Task: estimate the rev-vdW-DF2 result for the reaction Mo((CH3)3CN)2(N(CH3)2)2* → Mo((CH3)3CN)2(N(CH3)2)* + N(CH3)2* on Mo(110) precovered with 2.3 (CH3)3CN per nm² (1.75 nm² cell).
Answer: Mo–N distance in the transition state, breaking bond 2.50 Å, rigid-slab imaginary frequency at the first-order saddle point, given as a positive number 187 1/cm, q_ads(TS), net Bader charge -1.01 e and zero-point energy correction to the forward activation energy -0.05 eV